First-principles data

When Ta4ScV7 [C2221] (middle pair) is calculated with r²SCAN, the minimum distance between the two scandium atoms is 4.057 Å. When monoclinic B4Mg11N12Sc [Cm] (two solute atoms far from each other) is calculated with r²SCAN, the minimum distance between the two scandium atoms is 5.389 Å.